First-principles data

We ran rev-vdW-DF2 on a neutral S vacancy in MoSTe [P-3m1] (under +3% of biaxial strain in the (0001) plane (on the ordered crystal's own axes), 24-atom cell) and found that its calculated energy gap between occupied and unoccupied states is 0.000 eV.